{"formula": "InNaI2O6", "sg": "Pc, #7", "xc": "HSE06@PBE", "calculated Eg^dir [eV]": 1.956}